compound; symmetry; case; theory; remark; result
ordered Cd0.2Zn0.8O; Cm; +1.6% biaxial strain in the (001) plane; DFT-PBEsol; -; "strain energy per atom 2.247 meV atom⁻¹; avg. in-plane stress (+ = tension) 1.831 GPa"
ordered CdS0.5Te0.5; P3m1; +2% biaxial strain in the (0001) plane; DFT-r2SCAN; -; "strain energy per atom 5.797 meV atom⁻¹; avg. in-plane stress (+ = tension) 1.507 GPa"
Ga5Al3As4Sb4; Cm; +1% uniaxial strain along [100]; SevenNet-l3i5 (machine-learned potential); -; "strain energy per atom 0.564 meV atom⁻¹; σ_uniaxial (tensile > 0) 0.677 GPa"
Cd5ZnSSe5; Cm; +2.4% uniaxial strain along [010]; Stillinger-Weber (force field); -; "strain energy per atom 4.003 meV atom⁻¹; σ_uniaxial (tensile > 0) 2.010 GPa"
AuTe2I; Pmma; -2.4% biaxial strain in the (001) plane; DFT-PBEsol; -; "strain energy per atom 6.804 meV atom⁻¹; avg. in-plane stress (+ = tension) -1.511 GPa"
CrVO4-type PVO4; Cmcm; -2.4% uniaxial strain along [100]; PET-OMat-S (machine-learned potential); not the ground state; "strain energy per atom 4.405 meV atom⁻¹; σ_uniaxial (tensile > 0) -5.181 GPa"
alpha-quartz SiO2; -; -1% biaxial strain in the (0001) plane; PET-OMat-S (machine-learned potential); -; "strain energy per atom 0.793 meV atom⁻¹; avg. in-plane stress (+ = tension) -0.987 GPa"
In3GaAlSb5; Cm; -1.5% biaxial strain in the (100) plane; DFT-PBE; -; "strain energy per atom 3.994 meV atom⁻¹; avg. in-plane stress (+ = tension) -1.261 GPa"
Nb2P5; Pnma; -1% biaxial strain in the (001) plane; SevenNet-0 (machine-learned potential); -; "strain energy per atom 1.949 meV atom⁻¹; avg. in-plane stress (+ = tension) -2.035 GPa"
TiTaSiGe; Pmmm; -4.5% biaxial strain in the (001) plane; PET-OMat-S (machine-learned potential); -; "strain energy per atom 31.84 meV atom⁻¹; avg. in-plane stress (+ = tension) -7.514 GPa"
Mg14AgSb; P-6m2; -2% uniaxial strain along [0001]; SevenNet-l3i5 (machine-learned potential); -; "strain energy per atom 0.786 meV atom⁻¹; σ_uniaxial (tensile > 0) -0.542 GPa"
Si9C; Imm2; +2.25% shear strain between [001] and [010]; GFN1-xTB (tight binding); -; "strain energy per atom 2.077 meV atom⁻¹; τ 1.519 GPa"
In2GaAlSe6; R3; -1.5% uniaxial strain along [11-20]; PET-MAD-S 1.6 (machine-learned potential); -; "strain energy per atom 1.213 meV atom⁻¹; σ_uniaxial (tensile > 0) -1.118 GPa"
ordered Sn0.5Ge0.125Si0.375; R3m; +1% biaxial strain in the (0001) plane; GFN1-xTB (tight binding); -; "strain energy per atom 0.801 meV atom⁻¹; avg. in-plane stress (+ = tension) 0.590 GPa"
BiTeCl; P63mc; +2% biaxial strain in the (0001) plane, other dimensions held; revPBE+D3(BJ); -; "strain energy per atom 5.940 meV atom⁻¹; avg. in-plane stress (+ = tension) 1.445 GPa"
W5GeSi2; Ima2; +1.2% biaxial strain in the (100) plane; PET-MAD-S 1.6 (machine-learned potential); -; "strain energy per atom 6.393 meV atom⁻¹; avg. in-plane stress (+ = tension) 5.871 GPa"
NbS2Cl2; C2/m; -3.6% uniaxial strain along [001], other dimensions held; MACE-MPA-0+D3(BJ) (machine-learned potential); -; "strain energy per atom 5.663 meV atom⁻¹; σ_uniaxial (tensile > 0) -2.514 GPa"
SnGeSeTe; R3m; +3% uniaxial strain along [0001]; DFT-r2SCAN; -; "strain energy per atom 1.525 meV atom⁻¹; σ_uniaxial (tensile > 0) 0.539 GPa"
ordered Sn0.1Si0.4Ge0.5; I-4m2; +3% biaxial strain in the (001) plane, other dimensions held; DFT-PBE; -; "strain energy per atom 18.61 meV atom⁻¹; avg. in-plane stress (+ = tension) 4.082 GPa"
Ta3VO10; Amm2; +4.5% shear strain between [001] and [100]; DFT-r2SCAN; -; "strain energy per atom -0.927 meV atom⁻¹; τ -0.171 GPa"
Sr5Al9; R-3m; -1% biaxial strain in the (0001) plane; PET-OMAD-S (machine-learned potential); -; "strain energy per atom 1.402 meV atom⁻¹; avg. in-plane stress (+ = tension) -0.925 GPa"
ordered In1.5Ga0.5S3; R3; +3% biaxial strain in the (0001) plane; MACE-MPA-0 (machine-learned potential); -; "strain energy per atom 17.27 meV atom⁻¹; avg. in-plane stress (+ = tension) 4.090 GPa"
brookite TiO2; -; -1.5% biaxial strain in the (100) plane; DFT-PBE; -; "strain energy per atom 4.317 meV atom⁻¹; avg. in-plane stress (+ = tension) -4.303 GPa"
ZrO2; Pca21; -3.6% biaxial strain in the (100) plane; DFT-PBE; -; "strain energy per atom 36.84 meV atom⁻¹; avg. in-plane stress (+ = tension) -13.60 GPa"